DFT results

hcp gold [P6$_3$/mmc, No. 194], +1% uniaxial strain along [11-20], other dimensions held | SevenNet-0 (machine-learned potential) | lowest optical phonon at the zone centre (negative if imaginary) 33.36 cm⁻¹
Al$_2$NP [P3m1, No. 156], +1.6% biaxial strain in the (11-20) plane, other dimensions held | GAM | lowest optical phonon at the zone centre (negative if imaginary) 162.5 cm⁻¹
hexagonal Zr4CuSnC2 [P-6m2] | GGA-PBEsol (remark: without LO-TO splitting) | top optical phonon 555 cm-1
PbGe4C [I-4m2], at 3 GPa | HISS (remark: without LO-TO splitting) | top optical phonon 548 cm-1
Ba3Sc2ZrO9 [P-3m1], +3% biaxial strain in the (11-20) plane | HSEsol+SOC | volume 15 Å³/atom
IrPS [Pmn2$_1$, No. 31] | GGA-PBEsol | volume 15 Å³/atom
Lu$_2$N [R$\bar{3}$m, No. 166], on the lattice of Y2N | vdW-DF-cx | density of states within about 0.2 eV of the Fermi level 0.839 states/eV per atom
ordered BaGa$_{0.5}$Al$_{0.5}$ [R3m, No. 160] | TM | energy of formation -0.3 eV/atom
ordered GaAs$_{0.75}$Sb$_{0.25}$ [I$\bar{4}$2m, No. 121] | BEEF-vdW | volume 26 Å³/atom
ZrTi$_2$N [Cmmm, No. 65] | LDA | lowest optical phonon at the zone centre (negative if imaginary) 181.8 cm⁻¹
Ba$_3$Lu$_2$O$_6$ [I4/mmm, No. 139] | PET-MAD-S 1.6 (machine-learned potential) | lowest optical phonon at the zone centre (negative if imaginary) 57.20 cm⁻¹
Ag$_2$Sc$_4$BiAsSe$_4$ [C222, No. 21] | GGA-PBEsol (remark: doubtful) | mean electron mass 1.03 m_e